* hydroxylated monoclinic ZrO2(-111) with 4.5×10¹⁴ bridging OH/cm², after adsorbing 0.8×10¹⁴ HCl/cm², 1.33 nm² cell: r2SCAN+rVV10 (remark: a rebuilt layer, which a real surface needn't reach; from a provisional projection) average ICOHP of the Cl-Zr bonds for added Cl coordinated to 1 Zr -3.10 eV, ICOBI bond index of the Cl–Zr bonds, averaged over added Cl with Zr coordination number 1 0.49